## GaAlAs2 (P-4m2) with Mg on 12.5% of the Ga sites (1.4×10²¹ cm⁻³), ordered alloy, periodic array of neutral dopants, at the undoped r2SCAN lattice, no spin-orbit coupling
LAK on r2SCAN geometries results
remark: not checked against measurements
CBM-referenced Gamma-valley energy of the dopant-free host: 0.142 eV
change from undoped to doped in the band-edge-referenced energy of the conduction valley at k = 0: 0.037 eV
energy of the conduction valley at 0.94 of the way from Γ to M relative to the band edge in the undoped host: 0.247 eV
change on doping in the energy of the conduction valley at 0.94 of the way from Γ to M relative to the band edge: -0.081 eV

## silicon-doped GaAlAs2 (P-4m2) with [Si_Ga] = 1.4×10²¹ cm⁻³ (12.5% of that sublattice), ordered alloy, periodic array of neutral dopants, at the undoped r2SCAN lattice, no spin-orbit coupling
LAK on r2SCAN geometries results
remark: not checked against measurements
CBM-referenced Gamma-valley energy of the dopant-free host: 0.142 eV
change from undoped to doped in the band-edge-referenced energy of the conduction valley at k = 0: -0.042 eV
energy of the conduction valley at 0.94 of the way from Γ to M relative to the band edge in the undoped host: 0.247 eV
change on doping in the energy of the conduction valley at 0.94 of the way from Γ to M relative to the band edge: 0.056 eV

## Ge:Cd (Fd-3m, 3.12 at.% substitutional, N_Cd = 1.4×10²¹ cm⁻³), periodic array of neutral dopants, at the undoped r2SCAN lattice, no spin-orbit coupling, conduction band edge taken at L
r2SCAN meta-GGA results
remark: not checked against measurements
CBM-referenced Gamma-valley energy of the dopant-free host: -0.062 eV
change from undoped to doped in the band-edge-referenced energy of the conduction valley at k = 0: 0.015 eV
CBM-referenced energy of the pristine host's conduction valley at 0.81 of the Γ→X path: 0.346 eV
energy shift upon doping of the conduction valley at 0.81 of the Γ–X distance, measured from the band edge: 0.004 eV

## crystalline GaAlAs2 (P-4m2) with 6.8×10²⁰ cm⁻³ of O impurities at 3.12% As-site occupancy, ordered alloy, periodic array of neutral dopants, at the undoped r2SCAN lattice, site symmetry m, no spin-orbit coupling
TASK on r2SCAN geometries results
remark: not checked against measurements; another form is close in energy, and other methods may prefer it
CBM-referenced Gamma-valley energy of the dopant-free host: 0.160 eV
change from undoped to doped in the band-edge-referenced energy of the conduction valley at k = 0: -0.096 eV
energy of the conduction valley at 0.94 of the way from Γ to M relative to the band edge in the undoped host: 0.352 eV
change on doping in the energy of the conduction valley at 0.94 of the way from Γ to M relative to the band edge: 0.025 eV